First-principles data

Compound & Symmetry & Case & Method & Remark & Result \\
\hline
Sr$_{2}$RuNbO$_{6}$ & I4/m & biaxially strained by -0.75% in the (001) plane & MACE-MPA-0 (machine-learned potential) & - & E(ε) − E(0) 0.952 meV/atom; average of the two in-plane principal stresses (tension taken as positive) -1.602 GPa \\
germanium monosulfide (GeS) & - & isolated sheet, uniaxial strain of -1.5% parallel to the shortest primitive vector & SevenNet-0 (machine-learned potential) & - & E(ε) − E(0) 0.386 meV/atom; uniaxial stress as force per unit width (positive for tension) -0.206 N/m \\
BiSbSeTe$_{2}$ & - & isolated sheet, uniaxially strained in-plane by +1.6%, normal to a shortest lattice vector & MACE-MPA-0 (machine-learned potential) & - & E(ε) − E(0) 1.197 meV/atom; uniaxial stress as force per unit width (positive for tension) 0.747 N/m \\
HfZrTiN$_{3}$ & P3m1 & [0001] axis strained uniaxially by -0.5% & SevenNet-l3i5 (machine-learned potential) & - & E(ε) − E(0) 0.249 meV/atom; tension-positive uniaxial stress -1.422 GPa \\
ordered Sn$_{0.4}$Ge$_{0.6}$Te & C2/m & biaxially strained by +0.5% in the (001) plane & GGA-PBEsol & - & E(ε) − E(0) 0.405 meV/atom; average of the two in-plane principal stresses (tension taken as positive) 0.519 GPa \\
Li$_{4}$TaBiNb$_{2}$O$_{12}$ & R3 & [0001] axis strained uniaxially by +3% & GGA-PBEsol & - & E(ε) − E(0) 5.936 meV/atom; tension-positive uniaxial stress 5.963 GPa \\
MgZnO2 & R3m & +1.2% biaxial strain in the (0001) plane & LDA & - & E(ε) − E(0) 2.748 meV/atom; average of the two in-plane principal stresses (tension taken as positive) 3.139 GPa \\
Ti2Nb3N5 & C2/m & +2% uniaxial strain along [100], other dimensions held & PET-MAD-S 1.6 (machine-learned potential) & - & E(ε) − E(0) 4.942 meV/atom; tension-positive uniaxial stress 7.546 GPa \\
ordered Mo$_{0.5}$W$_{0.5}$O$_{3}$ & P4mm & biaxially strained by -2.4% in the (001) plane & GGA-PBE & doubtful & E(ε) − E(0) 18.07 meV/atom \\
Pb$_{2}$NbTiO$_{6}$ & P4/mmm & biaxially strained by +2.4% in the (110) plane & GGA-PBEsol & - & E(ε) − E(0) 12.36 meV/atom; average of the two in-plane principal stresses (tension taken as positive) 6.522 GPa \\
thoria (ThO$_{2}$) & Fm$\bar{3}$m & [001], [110] shear strain component = +5.4% & vdW-DF-cx & - & E(ε) − E(0) 10.30 meV/atom; τ 4.218 GPa \\
C11b tungsten disilicide & - & [110] axis strained uniaxially by +2.4% & PET-OMAD-S (machine-learned potential) & - & E(ε) − E(0) 9.524 meV/atom; tension-positive uniaxial stress 9.320 GPa \\
wurtzite cadmium sulphide & P6$_{3}$mc & biaxially strained by +1.6% in the (0001) plane & Stillinger-Weber (force field) & - & E(ε) − E(0) 5.354 meV/atom; average of the two in-plane principal stresses (tension taken as positive) 2.110 GPa \\
Ti$_{2}$Si$_{3}$C$_{5}$ & P3m1 & [1$\bar{1}$00] axis strained uniaxially by +1.6% & MACE-MPA-0 (machine-learned potential) & - & E(ε) − E(0) 2.489 meV/atom; tension-positive uniaxial stress 4.309 GPa \\
TiMoAl$_{6}$ & P4/mmm & [001] axis strained uniaxially by -1% & MACE-MPA-0 (machine-learned potential) & - & E(ε) − E(0) 1.247 meV/atom; tension-positive uniaxial stress -2.666 GPa \\
Sr$_{2}$ZrNbO$_{6}$ & I4/m & biaxially strained by +2.4% in the (100) plane & CHGNet 0.3.0 (machine-learned potential) & - & E(ε) − E(0) 8.675 meV/atom; average of the two in-plane principal stresses (tension taken as positive) 3.896 GPa \\